Computed values

| Crystal | Space group | Theory | Result |
|---|---|---|---|
| Nb2VRe | Fm-3m | r2SCAN | largest atomic moment 0.54 μB; magnetisation 0.09 T; size of the spin polarisation at Fermi level 26 %; lead of parallel spins over the best other order 0.0 meV per magnetic atom |
| cubic MgNi₃ | Pm-3m | r2SCAN | net magnetic moment 0.35 μB per atom |